Computed values

When substitutional Ru on the Fe site in L12 Ni3Fe (Pm-3m) (1/8 substitution) is calculated with SevenNet-0 (machine-learned potential), the substitution energy E_sub is 0.8 eV.
When substitutional Cd on the Pd site (site 2 of 3) in Ba2Pd4SbBi3 (C222) (1/12 substitution) is calculated with MS-B86bl (remark: doubtful: it includes the strain energy of another functional's geometry), the substitution energy E_sub is 0.4 eV.
When MgRuAs (P-62m) is calculated with r2SCAN+SOC, the mean atomic volume is 16 Å³/atom.
When FeIr3Zn2 (Cmmm) is calculated with r2SCAN meta-GGA, the mean atomic volume is 13 Å³/atom.
When the (110) surface of Pd2AgSn (Fm-3m) (6.8 Å film) is calculated with DFT (PBEsol), the near-Fermi-level density of states (DOS, window half-width ≈ 0.2 eV) is 0.474 states/eV per atom.
When Co substituting for Ir in Ti2Ir2Au (P4/mbm) (1 in 12) is calculated with r2SCAN meta-GGA, the substitution energy E_sub is 1.1 eV.
When the (0001) surface of YLuO3 (R-3) (5.0 Å slab) is calculated with DFT (PBEsol), the surface energy σ is 1.4 J m-2.
We ran MACE-MPA-0 (machine-learned potential) on Sr4Cu3AgZn2 (Cm) and found that its isotropic aggregate VS is 1.796 km/s and its elastic Debye temperature θD is 201.3 K.
When InAl2P2As (Cm) is calculated with LAK, the hole effective mass (harmonic mean over directions) is 0.336 m0.
We ran PBEsol+DMFT on a neutral native P interstitial in NiHfP2 (P4/nmm) (32-atom simulation cell) and found that its largest paramagnetic-state d-shell local moment at long times is 0.030 Bohr magnetons and its largest instantaneous d-shell magnetic moment is 0.960 Bohr magnetons.
We ran HSE06 hybrid DFT on the (1 0 0) surface of Ta4NbGe3 (I4/mcm) (10.1 Å slab) (remark: doubtful: it includes the strain energy of another functional's geometry) and found that its surface energy σ is 2.7 J m-2.
We ran DFT (PBEsol) on substitutional Be on the Pt site in pyrite platinum pernitride (1/8 substitution) and found that its substitution energy E_sub is 0.5 eV.
We ran DFT (PBEsol) on a two-dimensional crystal of Sn4SSe7 (Cm) (1L) and found that its hole effective mass (harmonic mean over directions) is 0.342 m0.
When a neutral S vacancy in CoS2 (Pa-3) (24-atom cell) is calculated with r2SCAN meta-GGA, the average outward movement of the atoms coordinating the defect site is 0.019 angstrom and the displacement d_max of the most displaced host atom is 0.140 angstrom.
When Fe4CoPd2Ni (I4/mmm) is calculated with DFT-LDA, the calculated E_gap is 0.0 eV.
When the (0 1 0) surface of CoNi3Al3 (Imm2) (8.8 Å slab) is calculated with r2SCAN meta-GGA, the near-Fermi-level density of states (DOS, window half-width ≈ 0.2 eV) is 0.607 states/eV per atom, the spin polarisation of the electronic states near the Fermi level is -23.51 % and the maximum local spin moment is 1.867 Bohr magnetons.